Calculated properties

Cu4BaAs2 in R-3m, (10-14) facet, Cu-terminated, with Cu and As beneath | r2SCAN | work function: 3.50 eV
InCu4Ca in F-43m, (100) facet, terminated by 2 Cu, with In beneath | r2SCAN | work function: 4.21 eV
TaZr5N6 in C2/m, (10-1) facet, TaZr5N6-terminated, with TaZr5N6 beneath | r2SCAN | work function: 2.31 eV
IrLa4Se2S in P2/m, (100) facet, La-terminated, with La and IrSe beneath | r²SCAN+rVV10 | work function: 3.02 eV
ZnCrN2 in Pna21, (100) surface, ending in ZnCrN2 over ZnCrN2 | r2SCAN | work function: 3.93 eV
U2KSe6 in Immm, (011) facet, Se-terminated, with U beneath | r²SCAN+rVV10 | work function: 5.57 eV
Pd2CaAs2 in I4/mmm, (001) facet, terminated by a half-occupied layer of Ca, with As beneath | r2SCAN | work function: 2.86 eV
Cu3Pd4Mg in P4/mmm, (001) facet, MgCu-terminated, with 2 Pd beneath | r2SCAN | work function: 3.40 eV